{"formula": "Cd₄LaY", "sg": "F4̄3m", "xc": "HSE06", "remark": "without LO-TO splitting", "highest zone-center phonon [cm-1]": 171}
{"formula": "Ni₂Ge", "sg": "P6₃/mmc", "case": "(0001)-plane biaxial strain: -2%", "xc": "PBEsol", "remark": "without LO-TO splitting", "highest zone-center phonon [cm-1]": 333}
{"formula": "MgRuIrGa", "sg": "F-43m", "xc": "PET-OMat-S (machine-learned potential)", "remark": "without LO-TO splitting", "highest zone-center phonon [cm-1]": 329}
{"formula": "CuCOBr", "sg": "Pmn2₁", "xc": "r2SCAN+D3(BJ)", "remark": "without LO-TO splitting", "highest zone-center phonon [cm-1]": 2144}